gaseous Pt(CO)3(PH3), name: tricarbonyl(phosphine)platinum by binary-encounter-Bethe (BEB) theory on Hartree-Fock orbitals with an ωB97M-V threshold (remark: not checked against measurements; Hartree-Fock's electronic state may differ from DFT's) -> total ionization cross section at an incident electron energy of 10 eV 0.331 Å², total ionization cross section at an incident electron energy of 12 eV 1.10 Å², total ionization cross section at an incident electron energy of 15 eV 2.41 Å², total ionization cross section at an incident electron energy of 20 eV 5.41 Å², total ionization cross section at an incident electron energy of 30 eV 11.0 Å², total ionization cross section at an incident electron energy of 50 eV 15.9 Å²
gaseous GeMe3(StBu), name: (tert-butanethiolato)trimethylgermane by binary-encounter-Bethe (BEB) theory on Hartree-Fock orbitals with an ωB97M-V threshold (remark: not checked against measurements) -> total ionization cross section at an incident electron energy of 10 eV 0.461 Å², total ionization cross section at an incident electron energy of 12 eV 1.34 Å², total ionization cross section at an incident electron energy of 15 eV 3.69 Å², total ionization cross section at an incident electron energy of 20 eV 9.74 Å², total ionization cross section at an incident electron energy of 30 eV 18.4 Å², total ionization cross section at an incident electron energy of 50 eV 25.2 Å²
gaseous SbCl2I, name: dichloroiodoantimony by binary-encounter-Bethe (BEB) theory on Hartree-Fock orbitals with an ωB97M-V threshold (remark: not checked against measurements) -> total ionization cross section at an incident electron energy of 10 eV 0.0505 Å², total ionization cross section at an incident electron energy of 12 eV 0.874 Å², total ionization cross section at an incident electron energy of 15 eV 3.11 Å², total ionization cross section at an incident electron energy of 20 eV 7.08 Å², total ionization cross section at an incident electron energy of 30 eV 11.8 Å², total ionization cross section at an incident electron energy of 50 eV 14.9 Å²
gaseous IrHCl, name: chlorohydridoiridium by binary-encounter-Bethe (BEB) theory on Hartree-Fock orbitals with an ωB97M-V threshold (remark: not checked against measurements; Hartree-Fock's electronic state may differ from DFT's) -> total ionization cross section at an incident electron energy of 10 eV 0.107 Å², total ionization cross section at an incident electron energy of 12 eV 0.576 Å², total ionization cross section at an incident electron energy of 15 eV 1.88 Å², total ionization cross section at an incident electron energy of 20 eV 4.31 Å², total ionization cross section at an incident electron energy of 30 eV 7.27 Å², total ionization cross section at an incident electron energy of 50 eV 9.48 Å²
gaseous SnCl3(NiPr2), name: trichloro(diisopropylamido)tin by binary-encounter-Bethe (BEB) theory on Hartree-Fock orbitals with an ωB97M-V threshold (remark: not checked against measurements) -> total ionization cross section at an incident electron energy of 10 eV 0.235 Å², total ionization cross section at an incident electron energy of 12 eV 0.547 Å², total ionization cross section at an incident electron energy of 15 eV 2.69 Å², total ionization cross section at an incident electron energy of 20 eV 9.32 Å², total ionization cross section at an incident electron energy of 30 eV 19.1 Å², total ionization cross section at an incident electron energy of 50 eV 27.4 Å²
gaseous Rh(SiH3)(CO)2, name: dicarbonyl(silyl)rhodium by binary-encounter-Bethe (BEB) theory on Hartree-Fock orbitals with an ωB97M-V threshold (remark: not checked against measurements; Hartree-Fock's electronic state may differ from DFT's) -> total ionization cross section at an incident electron energy of 10 eV 0.341 Å², total ionization cross section at an incident electron energy of 12 eV 0.952 Å², total ionization cross section at an incident electron energy of 15 eV 2.61 Å², total ionization cross section at an incident electron energy of 20 eV 5.38 Å², total ionization cross section at an incident electron energy of 30 eV 10.0 Å², total ionization cross section at an incident electron energy of 50 eV 13.8 Å²
gaseous Ir(CO)(NO), name: carbonyl(nitrosyl)iridium by binary-encounter-Bethe (BEB) theory on Hartree-Fock orbitals with an ωB97M-V threshold (remark: not checked against measurements; its ionization threshold is unsure; Hartree-Fock's electronic state may differ from DFT's) -> total ionization cross section at an incident electron energy of 10 eV 0.197 Å², total ionization cross section at an incident electron energy of 12 eV 0.918 Å², total ionization cross section at an incident electron energy of 15 eV 2.25 Å², total ionization cross section at an incident electron energy of 20 eV 4.17 Å², total ionization cross section at an incident electron energy of 30 eV 7.46 Å², total ionization cross section at an incident electron energy of 50 eV 10.4 Å²
gaseous SnCl3(OPh), name: trichloro(phenoxo)tin by binary-encounter-Bethe (BEB) theory on Hartree-Fock orbitals with an ωB97M-V threshold (remark: not checked against measurements) -> total ionization cross section at an incident electron energy of 10 eV 0.291 Å², total ionization cross section at an incident electron energy of 12 eV 0.981 Å², total ionization cross section at an incident electron energy of 15 eV 2.91 Å², total ionization cross section at an incident electron energy of 20 eV 8.26 Å², total ionization cross section at an incident electron energy of 30 eV 16.2 Å², total ionization cross section at an incident electron energy of 50 eV 23.1 Å²
gaseous CClI, name: chloroiodomethylene by binary-encounter-Bethe (BEB) theory on Hartree-Fock orbitals with an ωB97M-V threshold (remark: not checked against measurements) -> total ionization cross section at an incident electron energy of 10 eV 0.134 Å², total ionization cross section at an incident electron energy of 12 eV 0.848 Å², total ionization cross section at an incident electron energy of 15 eV 2.23 Å², total ionization cross section at an incident electron energy of 20 eV 4.67 Å², total ionization cross section at an incident electron energy of 30 eV 7.66 Å², total ionization cross section at an incident electron energy of 50 eV 9.73 Å²
gaseous GeH3(NHtBu), name: (tert-butylamino)germane by binary-encounter-Bethe (BEB) theory on Hartree-Fock orbitals with an ωB97M-V threshold (remark: not checked against measurements) -> total ionization cross section at an incident electron energy of 10 eV 0.236 Å², total ionization cross section at an incident electron energy of 12 eV 0.565 Å², total ionization cross section at an incident electron energy of 15 eV 2.01 Å², total ionization cross section at an incident electron energy of 20 eV 5.85 Å², total ionization cross section at an incident electron energy of 30 eV 11.6 Å², total ionization cross section at an incident electron energy of 50 eV 16.2 Å²
gaseous SnH3(tBu), name: (tert-butyl)trihydridotin by binary-encounter-Bethe (BEB) theory on Hartree-Fock orbitals with an ωB97M-V threshold (remark: not checked against measurements) -> total ionization cross section at an incident electron energy of 10 eV 0.151 Å², total ionization cross section at an incident electron energy of 12 eV 0.548 Å², total ionization cross section at an incident electron energy of 15 eV 2.19 Å², total ionization cross section at an incident electron energy of 20 eV 5.89 Å², total ionization cross section at an incident electron energy of 30 eV 11.2 Å², total ionization cross section at an incident electron energy of 50 eV 15.1 Å²
gaseous Sb(OEt)3, name: triethoxoantimony by binary-encounter-Bethe (BEB) theory on Hartree-Fock orbitals with an ωB97M-V threshold (remark: not checked against measurements) -> total ionization cross section at an incident electron energy of 10 eV 0.0755 Å², total ionization cross section at an incident electron energy of 12 eV 0.409 Å², total ionization cross section at an incident electron energy of 15 eV 2.08 Å², total ionization cross section at an incident electron energy of 20 eV 6.87 Å², total ionization cross section at an incident electron energy of 30 eV 14.7 Å², total ionization cross section at an incident electron energy of 50 eV 21.7 Å²
gaseous RhClBr2, name: dibromochlororhodium by binary-encounter-Bethe (BEB) theory on Hartree-Fock orbitals with an ωB97M-V threshold (remark: not checked against measurements; Hartree-Fock's electronic state may differ from DFT's; a ground state's spin is unsure) -> total ionization cross section at an incident electron energy of 10 eV 0.0276 Å², total ionization cross section at an incident electron energy of 12 eV 0.507 Å², total ionization cross section at an incident electron energy of 15 eV 2.51 Å², total ionization cross section at an incident electron energy of 20 eV 6.20 Å², total ionization cross section at an incident electron energy of 30 eV 10.9 Å², total ionization cross section at an incident electron energy of 50 eV 14.5 Å²
gaseous As4, name: tetraarsenic by binary-encounter-Bethe (BEB) theory on Hartree-Fock orbitals with an ωB97M-V threshold (remark: not checked against measurements) -> total ionization cross section at an incident electron energy of 10 eV 0.796 Å², total ionization cross section at an incident electron energy of 12 eV 3.26 Å², total ionization cross section at an incident electron energy of 15 eV 6.70 Å², total ionization cross section at an incident electron energy of 20 eV 10.6 Å², total ionization cross section at an incident electron energy of 30 eV 15.0 Å², total ionization cross section at an incident electron energy of 50 eV 16.9 Å²
gaseous SiFClI2, name: chlorofluorodiiodosilane by binary-encounter-Bethe (BEB) theory on Hartree-Fock orbitals with an ωB97M-V threshold (remark: not checked against measurements) -> total ionization cross section at an incident electron energy of 10 eV 0.0248 Å², total ionization cross section at an incident electron energy of 12 eV 0.864 Å², total ionization cross section at an incident electron energy of 15 eV 3.22 Å², total ionization cross section at an incident electron energy of 20 eV 7.07 Å², total ionization cross section at an incident electron energy of 30 eV 11.9 Å², total ionization cross section at an incident electron energy of 50 eV 15.3 Å²
gaseous Pt(PF3)3, name: tris(trifluorophosphine)platinum by binary-encounter-Bethe (BEB) theory on Hartree-Fock orbitals with an ωB97M-V threshold (remark: not checked against measurements; Hartree-Fock's electronic state may differ from DFT's) -> total ionization cross section at an incident electron energy of 10 eV 0.0767 Å², total ionization cross section at an incident electron energy of 12 eV 0.575 Å², total ionization cross section at an incident electron energy of 15 eV 1.67 Å², total ionization cross section at an incident electron energy of 20 eV 3.72 Å², total ionization cross section at an incident electron energy of 30 eV 9.51 Å², total ionization cross section at an incident electron energy of 50 eV 16.1 Å²